Formula & Symmetry & Functional & Remark & Electron effective mass [mₑ] \\
\hline
AlGa5InP7 & R3m & r²SCAN & doubtful & 0.35 \\
TiSrBaSe4 & P21/m & GGA-PBEsol & - & 1.04 \\
ZnCsRbO2 & I4mm & HSE & - & 0.51 \\
Sc2CuAgSn2S6 & Cm & r2SCAN+rVV10 & - & 0.45 \\
ordered GaP0.25As0.25Sb0.5 & Pmm2 & MS1 & doubtful: the gap is so narrow that the bands may be inverted & 0.03 \\
ordered KMgP0.5Sb0.5 & P4mm & MGGAC & - & 0.37 \\
AlZn2NaSe3S & Cm & r2SCAN+D4 & - & 0.19 \\
Ba2HgP2 & I4/mmm & BLYP & - & 0.35 \\
ordered MgZr1.5Ti0.5O5 & Cm & GGA-PBEsol & doubtful & 4.45 \\
LiScSe2 & R3m & LDA+SOC & - & 0.85 \\
BaCd3Se4 & P63/mmc & r²SCAN & - & 0.27 \\
Lu2C3N6 & C2/m & HLE17 & - & 0.87 \\
ordered Ca2PI0.5Br0.5 & P2/m & HSE & doubtful & 0.45 \\
Cs3AsS3 & R3m & r²SCAN & - & 0.63 \\
Al2Ga3InP6 & P3m1 & GGA-PBEsol & - & 0.18 \\
Ag2Zn2AlGaSe6 & P1 & GGA-PBEsol & doubtful: the gap is so narrow that the bands may be inverted & 0.07 \\
Ag2PtPd3S6 & P-3m1 & LMBJ & doubtful & 0.38 \\
BaGeS2 & Pm & GGA-PBEsol & - & 0.72 \\
half-Heusler PbPtHf & - & GGA-PBEsol & - & 0.71 \\
Mg3AlGaS6 & R3m & r²SCAN & - & 0.40 \\
ordered MgS0.5Se0.25Te0.25 & Cm & r²SCAN & - & 0.31 \\
YCaKF6 & P-6 & HSE & - & 0.62 \\
AgInRuH6 & P312 & GGA-PBEsol & doubtful: the gap is so narrow that the bands may be inverted & 0.59 \\
CdMg2BeTe4 & P-42m & GGA-PBEsol & - & 0.16 \\
RbCs2PF6 & Fm-3m & r²SCAN & doubtful & 1.14 \\
BaSBr & Immm & r²SCAN & - & 0.87 \\
ZnBa2O2Br2 & C2/m & GGA-PBEsol & - & 0.38 \\
SnCaBaF8 & Cm & MS1 & - & 0.81 \\
HfLaNaO4 & P4/nmm & r2SCAN+D3(BJ) & - & 1.00 \\
In2AlGaTe4 & P1 & BEEF-vdW & - & 0.26 \\
ordered Sc0.25In0.5Al0.25N & P2/m & GGA-PBEsol & - & 0.17 \\
Ta2BaK2O7 & I4/mmm & GGA-PBEsol & - & 0.43 \\